r²SCAN run on K2Mg2Si2O7 in P-31m finished: bulk elastic modulus = 122 GPa
r²SCAN run on Sc12Co6Al in Im-3, no. 204 finished: bulk elastic modulus = 75 GPa
HSE run on PbGd2Se4 in P2/m, no. 10 (remark: without scattering by spins) finished: 300 K lattice thermal conductivity (LTC) along a from the Peierls–Boltzmann equation using HSE06 = 1.06 W m⁻¹ K⁻¹, lattice thermal conductivity κb at 300 K from HSE06 BTE calculations = 1.36 W m⁻¹ K⁻¹, phonon thermal conductivity along c at 300 K from Boltzmann transport calculations with the HSE06 hybrid functional = 0.91 W m⁻¹ K⁻¹, average isotopically pure lattice thermal conductivity at 300 K (BTE, HSE06) = 1.09 W m⁻¹ K⁻¹, BTE-calculated κ_latt in the direction of easiest heat flow at 300 K (DFT-HSE06) = 1.36 W m⁻¹ K⁻¹
r2SCAN with the coupling to phonons run on NiPdGe2 in P21/m finished: Sommerfeld coefficient γ (r2SCAN, SOC-corrected where applicable) = 4.80 mJ/(mol K²)
r²SCAN run on PbBeGeO4 in Cm, no. 8 finished: elastic shear modulus = 30 GPa, Young modulus = 81 GPa
r²SCAN run on chalcopyrite CuGaSe2 finished: κ_lat along the a axis at 300 K from the phonon Boltzmann equation in r2SCAN = 8.08 W m⁻¹ K⁻¹, b-axis lattice thermal conductivity at 300 K from the Boltzmann transport equation with r2SCAN = 8.08 W m⁻¹ K⁻¹, r2SCAN BTE lattice thermal conductivity along c at 300 K = 8.81 W m⁻¹ K⁻¹, Λ50 at 300 K (phonon BTE, r2SCAN) = 302.7 nm, direction-averaged phonon thermal conductivity of the isotopically pure crystal at 300 K from the Boltzmann transport equation with r2SCAN = 8.39 W m⁻¹ K⁻¹, Γ_4ph/Γ_total of heat-carrying phonons at 300 K (r2SCAN, BTE) = 15.0 %
r2SCAN+rVV10 run on CdInSbTe in Pca2_1, no. 29 finished: bulk elastic modulus = 43 GPa
AMSET (on HSE06's bands) run on Mg2HgTe3 in Cc finished: μn (photodiode) = 165.5 cm² V⁻¹ s⁻¹, hole mobility in the photodiode = 18.3 cm² V⁻¹ s⁻¹
r2SCAN+U run on Ruddlesden–Popper Sr3V2O7 finished: ρ_calc = 5.24 g/cm^3, signed distance to the hull of all other phases (positive above) = 7 meV per atom
r²SCAN run on Ti3N in P6_3/mmc, no. 194 finished: ρ_calc = 4.81 g/cm^3, E_coh per atom = 5.73 eV per atom, DOS at the Fermi level = 0.909 per eV per atom
r²SCAN run on ZrMoN in P-62m, no. 189 finished: ρ_calc = 8.56 g/cm^3, signed distance to the hull of all other phases (positive above) = 977 meV per atom, E_coh per atom = 5.70 eV per atom, DOS at the Fermi level = 0.35 per eV per atom
r2SCAN, with independent particles run on CaPd2O4 in I4_1/a, no. 88 finished: film extinction coefficient at 248 nm = 1.26, 248 nm refractive index (RI) of the film = 1.51